Calculated properties

RaAg2SnS4 in I222, Vac_Sn⁰ defect, 32-atom supercell, referenced to the pure elements | r2SCAN | defect formation enthalpy ΔHf: 5.65 eV
Pt2SSe in P-4m2, Vac_S⁰ defect, 32-atom supercell, referenced to the pure elements | r2SCAN | defect formation enthalpy ΔHf: 3.94 eV